First-principles data

When Ta3O8 (Pmma) (+0.75% uniaxial strain along [010]) is calculated with PBEsol, the computed band gap is 0.0 eV. When Cd₃HgSeTe₃ (P3m1, trigonal) is calculated with Stillinger-Weber (force field), the softest optical mode frequency at q = 0 (negative if unstable) is 32.91 cm^-1. We ran PBEsol on Zr₃IrNi₃Si₅ (R3m, rhombohedral) and found that its heat of formation is -0.5 eV per atom. We ran HSE06 on V4Pd (Fmmm) and found that its atomic volume is 13 Å3/atom. We ran r²SCAN on YNi₃B₂ (P6/mmm, hexagonal) and found that its D_calc is 7.189 g/cc, its nearest-neighbor distance averaged over all atoms is 2.238 Å, its a is 4.956 Å, its lattice parameter c is 3.112 Å and its average distance from the Ni site to its 4 nearest neighbors is 2.114 Å. We ran GW (G0W0 from PBEsol) on K₂MgH₄ (I4/mmm, tetragonal) and found that its computed lowest direct band-gap energy E_dir is 6.072 eV. We ran r²SCAN+rVV10 on BaSrTl₄Se₄ (P2/m, monoclinic) and found that its average distance from the Se site to its 6 nearest neighbors is 3.122 Å. We ran r²SCAN+rVV10 on C6H23N3NiO7Te (P-1) and found that its hole effective mass mh* harmonically averaged over directions is 6.935 m_e and its maximum local spin moment is 1.638 μ_B. We ran RPA@r²SCAN on Pt7Cu (Fm-3m) and found that its heat of formation is -0.1 eV per atom. We ran MS-B86bl on YFe₂ (Fd3̄m, cubic) and found that its D(E) averaged from about 0.2 eV below to about 0.2 eV above EF is 0.996 states/eV per atom, its electron spin polarization in an energy window around EF is -61.06 % and its maximum local spin moment is 2.312 μ_B. Experiment gives it an ordered moment of 1.77 μB (cubic, for Fe, from net magnetization and neutron Y moment). We ran LDA on MoSn2S5Se (P3m1) and found that its D(E) averaged from about 0.2 eV below to about 0.2 eV above EF is 0.176 states/eV per atom. We ran r²SCAN on ZrSnPt2S8 (C2/m) and found that its D_calc is 5.418 g/cc, its nearest-neighbor distance averaged over all atoms is 2.435 Å, its a is 12.13 Å, its lattice parameter b is 7.178 Å, its lattice parameter c is 7.372 Å and its conventional-cell β is 125.1 degrees. We ran PET-OMat-S (machine-learned potential) on Hf₃Zr₃GeSi₂ (P6̄2m, hexagonal) and found that its bulk modulus B0 is 129 GPa. When K₂PdH₃Cl (Amm2, orthorhombic) is calculated with SCAN, the heat of formation is -0.7 eV per atom. When TiAu₆Zn (P4/mmm, tetragonal) is calculated with HSE06 (remark: doubtful: it relaxed to a cell whose proportions differ from the given one's by over 8%), the D(E) averaged from about 0.2 eV below to about 0.2 eV above EF is 0.420 states/eV per atom, the electron spin polarization in an energy window around EF is 20.52 % and the maximum local spin moment is 1.402 μ_B. When Mn₂NiO₂F₅ (P1̄, triclinic) is calculated with PBE+U, the atomic volume is 13 Å3/atom. We ran SCAN on rutile tungsten(IV) oxide (P4₂/mnm, tetragonal) (1.5 GPa) and found that its computed band gap is 0.0 eV. We ran r²SCAN+rVV10 on C₆H₁₈Cr₂N₁₂ (R3̄, rhombohedral) (2 GPa) and found that its softest optical mode frequency at q = 0 (negative if unstable) is 69.48 cm^-1. When C₄H₅N₃O₂ (P1, triclinic) is calculated with EV93, the computed lowest direct band-gap energy E_dir is 2.501 eV. When BTe (Fmm2, orthorhombic) is calculated with LDA, the CBM effective mass is 0.37 m_e. When Fe₇Co (I4/mmm, tetragonal) is calculated with PBEsol+DMFT, the largest screened d-shell local moment in the paramagnetic phase is 2.024 μ_B and the largest equal-time local magnetic moment of any d shell is 2.472 μ_B. We ran r²SCAN on Ti₅Ni₃ (Im3̄m, cubic) and found that its atomic volume is 14 Å3/atom. When Ni₉In₂GaN₃ (P3̄m1, trigonal) is calculated with WC, the D(E) averaged from about 0.4 eV below to about 0.4 eV above EF is 0.483 states/eV per atom. We ran vdW-DF-cx on MgHf₃N₄ (Pm3̄m, cubic) and found that its atomic volume is 11 Å3/atom.